Calculated properties

Task: estimate the LDA on r2SCAN+rVV10 geometries result for a free-standing HfO$_{2}$ slab (parent phase: tetragonal P42/nmc, orientation: (001), cation layers: 2) (hkl in the 3.6 × 3.6 × 5.2 Å cell setting, 2 H$_{2}$O/25 Å² adsorbed on each face) (remark: the same calculation in r2SCAN+rVV10 missed its lab check; the film left that phase as it relaxed, and what it became depends on the search; the bare film was held to its symmetry).
Answer: binding energy per adsorbed H$_{2}$O relative to the pristine film (negative for favorable binding) -1.812 eV

Task: estimate the r2SCAN on r2SCAN+rVV10 geometries result for an unsupported 6-cation-layer (011) slab cleaved from ferroelectric o-ZrO$_{2}$ (Pca21) (polar axis along c, 3 H$_{2}$O adsorbed on each surface and 1 H⁺ transferred from the positive to the negative surface per 38 Å² cell) (remark: not checked against measurements; rough, as the bare film leaves this phase).
Answer: change in total energy per cell when the adsorbate-free film takes up H$_{2}$O (negative if stabilizing) -6.521 eV

Q: What does HSE06 on r2SCAN+rVV10 geometries give for an unsupported 4-cation-layer (001) slab cleaved from ferroelectric o-Hf$_{0.5}$Zr$_{0.5}$O$_{2}$ (Pca21) (polar axis [001], Hf planes alternating with Zr planes, adsorbed F⁻ (positive face) and F on O sites (negative face), each at a coverage of 1 per 26 Å²) (remark: not checked against measurements; rough, as the bare film leaves this phase)?
A: The E(modified film + released H$_{2}$O) − E(bare film + consumed HF), per pair of charges added to the faces is -1.238 eV.